A neutral indium vacancy defect (VIn) in Pt₅InBi (P4/mmm, tetragonal) (28 atoms/cell) was studied in OFR2, where its electronic density of states near the Fermi level (within about 0.4 eV) equals 0.546 states/eV per atom.

Sc₃ZnO (Pm3̄m, cubic) was studied in PBEsol, where its electronic density of states near the Fermi level (within about 0.4 eV) equals 0.484 states/eV per atom.

Within HSEsol, a neutral gallium vacancy defect (VGa) (site 3 of 3) in HfFe₆Ga₆ (Immm, orthorhombic) (26 atoms/cell) is found to have an electronic density of states near the Fermi level (within about 0.4 eV) of 0.387 states/eV per atom, a spin polarization around the Fermi energy of -18.76 %, a total spin magnetic moment of the cell of 31.61 μ_B and a largest local spin magnetic moment μ_spin of 3.025 μ_B.

Within r²SCAN, a silver-on-rhodium substitution (AgRh) in Sc₄Rh₂CoZn (R3̄m, rhombohedral) (1/8 substitution) is found to have an electronic density of states near the Fermi level (within about 0.4 eV) of 0.517 states/eV per atom.

Within HSE06, a neutral zirconium vacancy defect (VZr) in ZrTiCu₂Si₄ (P4mm, tetragonal) (32 atoms/cell) is found to have an electronic density of states near the Fermi level (within about 0.4 eV) of 0.317 states/eV per atom.

Within LAK, Ti₂Sn (P6₃/mmc, hexagonal) is found to have an electronic density of states near the Fermi level (within about 0.4 eV) of 0.772 states/eV per atom.

Within HSE06, a neutral palladium vacancy defect (VPd) in Pt₉Pd₂Sb (P4/mmm, tetragonal) (24 atoms/cell) is found to have an electronic density of states near the Fermi level (within about 0.4 eV) of 0.757 states/eV per atom.

Nb₄RuRhAl₆ (P3̄m1, trigonal) was studied in PBEsol (remark: doubtful: the average over energy may be far from the value at the Fermi level itself, and can even change the other way), where its electronic density of states near the Fermi level (within about 0.4 eV) equals 0.602 states/eV per atom.